First-principles data

PET-MAD-S 1.6 (machine-learned potential) run on ordered Al0.5Ga0.5As0.5Sb0.5 [Pm] finished: E_mix (ref. Ga2AsSb and Al2AsSb, both P3m1) = 3.453 meV/atom